Computed values

Calculations on Ca2HgO3 (R-3m) with r2SCAN meta-GGA yield a magnetic moment of 0.00 μ_B/atom. Calculations on PbGeO3 (P2/c) with r2SCAN meta-GGA yield a magnetic moment of 0.00 μ_B/atom. With r2SCAN meta-GGA, we obtain for HfCo2Zn (Fm-3m) a magnetic moment of 0.00 μ_B/atom. With r2SCAN+U, we obtain for NaMnFeF₇ (Cc) (remark: the magnetic order is undecided) a magnetic moment of 0.10 μ_B/atom. Calculations on Cs2HgCdF6 (Fm-3m) with r2SCAN meta-GGA yield a magnetic moment of 0.00 μ_B/atom. With DFT (PBE), we obtain for BaMn₂Sb₂ (I4/mmm) a magnetic moment of 0.00 μ_B/atom. With r2SCAN+rVV10, we obtain for sodium tellurate dihydrate (Fdd2) a magnetic moment of 0.00 μ_B/atom. With r2SCAN meta-GGA, we obtain for Lu₄Ga₂O (I4/mmm) a magnetic moment of 0.00 μ_B/atom. Calculations on LaNi₂P₄ (I4/mmm) with r2SCAN meta-GGA yield a magnetic moment of 0.00 μ_B/atom. Calculations on BaUO4 (Pbcm) with r2SCAN meta-GGA yield a magnetic moment of 0.00 μ_B/atom. With r2SCAN meta-GGA, we obtain for TlGaMo₂O₈ (P3̄m1) a magnetic moment of 0.00 μ_B/atom. Calculations on AgVF7 (P21/m) with r2SCAN+U yield a magnetic moment of 0.02 μ_B/atom. Calculations on BaMg₂Mo₃O₁₂ (P2₁3) with r2SCAN+U yield a magnetic moment of 0.00 μ_B/atom. With r2SCAN meta-GGA, we obtain for SrWTeO₆ (P4̄2₁m) a magnetic moment of 0.00 μ_B/atom. Calculations on NaP₂N₃F₂ (R3) with HSE06 hybrid DFT yield a magnetic moment of 0.00 μ_B/atom. With rev-vdW-DF2, we obtain for Lu₄O₄TeSe (P2/m) a magnetic moment of 0.00 μ_B/atom. Calculations on Cs₃HoO₃ (C2/m) with r2SCAN meta-GGA (remark: 4f moments left out) yield a magnetic moment of 0.00 μ_B/atom. With DFT (PBE), we obtain for VPt (P4/mmm) a magnetic moment of 0.00 μ_B/atom. With r2SCAN+U, we obtain for MnCrO2(OH)2 (Pc) a magnetic moment of 0.88 μ_B/atom. Calculations on NiRuSbO₆ (P4₂nm) with r2SCAN+U yield a magnetic moment of 0.11 μ_B/atom. Calculations on MgTeO₃·6H₂O (R3) with r2SCAN+D3 yield a magnetic moment of 0.00 μ_B/atom. With r2SCAN meta-GGA, we obtain for Sr₂Ca₃Mn₃O₁₂ (I4mm) (remark: the magnetic order is undecided) a magnetic moment of 0.35 μ_B/atom. Calculations on manganese orthogermanate (I4̄) with r2SCAN+U yield a magnetic moment of 0.00 μ_B/atom. Calculations on cubic CaMn₇O₁₂ with DFT (PBE) yield a magnetic moment of 0.00 μ_B/atom.